Computed values

Formula & Space group & System & Functional & Result \\
\hline
Sr7Hf(BO3)6 & R-3 & (31-42) surface, ending in 2 O over O and BO & DFT-r2SCAN & outward shift δz of outer O atoms with respect to mid-slab -0.50 Å \\
Nd2HgO4(001) surface & C2/m, monoclinic & terminated by O over Hg & DFT-r2SCAN & outward shift δz of outer O atoms with respect to mid-slab -0.10 Å \\
CaPtGe2(100) surface & Cmcm, orthorhombic & terminated by CaPtGe2 over CaPtGe2 & DFT-r2SCAN & outward shift δz of outer Ge atoms with respect to mid-slab 0.16 Å; outward shift δz of outer Pt atoms with respect to mid-slab -0.18 Å \\
Fe2BP3O12(10-11) surface & P6_3/m, hexagonal & terminated by O (out of FePO2) over O, FePO (out of FePO2) and O & r²SCAN+U & outward shift δz of outer O atoms with respect to mid-slab -0.83 Å \\